Calculated properties

Q: What does DFT-r2SCAN give for CrMoPt2Ni12 (space group Cmmm)?
A: The mean distance from Mo to its 12 nearest neighbours is 2.561 Å.